Q: What does HISS give for BaO₆Sc₂Sr₂ [I4/mmm]?
A: The calculated maximum bandgap in the neighbourhood of the Fermi energy is 3.937 eV and the calculated energy gap between occupied and unoccupied states is 3.937 eV.

Q: What does r²SCAN give for ordered GaAlTe₀.₅Se₂.₅ [P1]?
A: The formation energy per atom is -0.77 eV per atom.

Q: What does HISS give for a neutral C-site vacancy in CN₄Nb₂Ti₃ [I4mm] (periodic cell with 50 atoms)?
A: The density of electronic states g(E) within roughly 0.4 eV on either side of the Fermi level is 0.313 states/eV per atom.

Task: estimate the r²SCAN result for a (100)-cut slab of RhSiTi (approximately 12 Å thick, with Nb on the outermost Ti sites).
Answer: density of electronic states g(E) within roughly 0.2 eV on either side of the Fermi level 0.592 states/eV per atom, spin polarization around the Fermi energy 11.75 % and maximum site-projected spin moment 0.531 μB

Task: estimate the GGA-PBEsol result for the (112̄0) facet of lanthanum lutetium oxide [P3m1] (d_slab = 3.7 Å).
Answer: VBM depth below vacuum 4.54 eV

Q: What does r2SCAN+SOC give for AuGa₃Pd₄Sr₂ [P4̄m2] (remark: doubtful: it includes the strain energy of another functional's geometry)?
A: The formation energy per atom is -0.71 eV per atom.

Task: estimate the HISS result for the (110) facet of ordered AlP₀.₅As₀.₅ [I4̄2d] (d_slab = 3.9 Å).
Answer: VBM depth below vacuum 6.67 eV

Q: What does rVV10 give for I₂Mg₂Se [P3̄m1]?
A: The modulus of rigidity (Hill average) is 14.67 GPa, the aggregate Young's modulus Y (VRH) is 37.34 GPa, the c11 is 67.92 GPa, the c12 is 20.22 GPa, the c13 is 10.89 GPa and the c33 is 38.57 GPa.

Q: What does PBEsol+D3 give for Zn substituting for In (site 1 of 2) in HgIn2Se2Te2 [C2] (1 in 10) (remark: doubtful: it includes the strain energy of another functional's geometry)?
A: The substitutional energy is 0.93 eV.

Task: estimate the PBEsol+DMFT result for Cr incorporated on the Co sublattice in CoF₆Pt [R3̄] (1-in-4 replacement).
Answer: max. long-lived d moment (PM state) 2.967 μB and largest equal-time local magnetic moment of any d shell 3.069 μB

Q: What does r²SCAN give for AlBSb₂ [I4̄2d]?
A: The cell volume per atom is 25.0 A^3/atom.

Task: estimate the GGA-PBEsol result for the (001) facet of RuSeTe [P2₁3] (d_slab = 9.2 Å).
Answer: calculated E_g (direct) 0.404 eV